Calculated properties

[DFT (r2SCAN)] Er2Ge7Rh12 (P-6, no. 174), (10-10) surface plane: surface energy γ = 1.79 J m-2
[hybrid DFT (HSE06)] wurtzite magnesium sulfide (P63mc, no. 186): theoretical band gap = 4.57 eV
[DFT-PBEsol] Co2Ge3Sc3 (Cmcm, no. 63), (0 1 0) surface plane, spin-unpolarized: surface energy γ = 1.26 J m-2
[r²SCAN+rVV10] Mg4P3Rb (P4/mmm, no. 123): V/N = 24.0 Å³/atom
[DFT (r2SCAN)] O7TaY3 (C2221, no. 20) (remark: without LO-TO splitting): highest optical phonon frequency at Γ = 893 cm^-1
[DFT (r2SCAN)] Nb8V (I4/mmm, no. 139): E_f = 0.01 eV/atom
[TASK] BaCaTi2O6 (Pmm2): theoretical difference between the minimum direct gap and the fundamental gap with the TASK functional = 0.40 eV
[linear response in r²SCAN] S2Sc3Se (P-3m1, no. 164), spin-orbit: if heavy: electron-phonon mass enhancement parameter λ = 0.83
[AMSET without the carriers' screening of phonons (r²SCAN's bands fitted to HSE06's, with spin-orbit coupling)] MgSeTeZn (Pca21, no. 29), temperature: 900, bands: hse06, carriers: electrons, doping: 19: electron mobility at 900 K (AMSET) = 70 cm² V⁻¹ s⁻¹, AMSET-calculated n-type mobility at 900 K along the axis with the second-highest mobility = 68 cm² V⁻¹ s⁻¹, POP share of the total electron scattering rate at 900 K (pure crystal) = 95 %, electron POP scattering rate at 900 K (undoped crystal) = 127.0 per ps, μn from AMSET at 900 K and 10¹⁹ electrons/cm³ = 57 cm² V⁻¹ s⁻¹, σ (AMSET, ne = 10¹⁹ cm⁻³, T = 900 K) = 91 S/cm
[DFT (r2SCAN)] LaInO3 (lanthanum indate) (P63cm, no. 185): maximum directional lattice thermal conductivity at 300 K from the Boltzmann transport equation with r2SCAN = 13.03 W/mK
[Boltzmann equation in the hybrid HSE06] zircon-type bismuth vanadate, temperature: 300: mean ratio of phonon linewidth to phonon frequency at 300 K from the Boltzmann equation with HSE06 force constants = 11.36 %
[Boltzmann equation in r²SCAN] kesterite CZTS: ratio of coherence conductivity κc to total lattice thermal conductivity κL at 300 K (BTE with the r2SCAN functional) = 1.00 %, lattice thermal conductivity anisotropy ratio κ_max/κ_min at 300 K (BTE, r2SCAN) = 1.03, κ_lat along the lowest-conductivity axis (T = 300 K, BTE, r²SCAN) = 9.29 W/mK, r2SCAN BTE mode-averaged phonon linewidth normalized by frequency at 300 K = 2.10 %, lattice thermal conductivity (κxx + κyy + κzz)/3 at 300 K in r2SCAN = 9.38 W/mK [measured: thermal conductivity = 4.72 W/(m K) (300 K)]